First-principles data

Crystal & Symmetry & System & Theory & Remark & Total magnetic moment per atom [μB/atom] \\
\hline
Fe2Si & P-3m1 & (11-20) surface, 7.8 Å film & SOGGA & - & 0.91 \\
Sc$_{3}$Ir$_{2}$Co (0 1 0) surface & #65 & 6.7 Å thin film & DFT (PBEsol) & doubtful & 0.00 \\
MnIr5 & - & (010) film, about 11 Å thick, with Co for the outermost Ir & vdW-DF-cx & - & 0.74 \\
UCu2Ge2 & I4/mmm & (100) surface, 7.9 Å film & DFT (PBEsol) & - & 0.57 \\
BaCuCrTe$_{3}$ & #11 & - & MS1 & - & 0.50 \\
SrCoTeO$_{5}$ (0 1 0) surface & #15 & 9.4 Å thin film & HSE06 hybrid DFT & - & 0.38 \\
CeSeF & #129 & - & TM & - & 0.33 \\
Sc$_{2}$Ni$_{6}$Si & - & (0001) surface slab, ≈11-Å-thick layer with the outermost Ni substituted by Fe, indices in the ordered crystal's lattice basis & DFT (PBEsol) & - & 0.63 \\
Gd$_{2}$RbCsSe$_{4}$ & P2/m & - & HISS & - & 1.75 \\
La$_{2}$NiTiO$_{6}$ (0 1 0) surface & #14 & 11.1 Å thin film & HSE06 hybrid DFT & - & 0.20 \\
Co$_{6}$Ga$_{5}$Ge & #65 & - & r2SCAN meta-GGA & - & 0.27 \\
MoTlO$_{4}$ & #65 & - & rMS-RPBEl & - & 0.16 \\
FePd$_{2}$Zn & - & (110) surface slab, ~8 Å thick, outermost Zn replaced by In & TM & - & 0.84 \\
RuFeSi & Cmcm & - & rVV10+SOC & - & 0.62 \\
TaMnGe & #189 & - & r2SCAN meta-GGA & - & 0.99 \\
Fe3Co2Ni & P3m1 & (11-20) surface, 4.9 Å film & HSE06 hybrid DFT & not the ground state & 2.28 \\